Calculations on Ni3Ag3Ga2 [Pmmm] with DFT (PBEsol) yield a lowest optical phonon at the zone centre (negative if imaginary) of 80.43 cm⁻¹.

Calculations on Cd2SiTe4 [I-42m] with AM05 yield a lowest optical phonon at the zone centre (negative if imaginary) of 41.61 cm⁻¹.

With DFT (PBEsol), we obtain for MnGe2SeTe2 [#139] (remark: not the ground state) a lowest optical phonon at the zone centre (negative if imaginary) of -59.09 cm⁻¹.

With r2SCAN meta-GGA, we obtain for C4H12I4N2 [#2] a lowest optical phonon at the zone centre (negative if imaginary) of 35.18 cm⁻¹.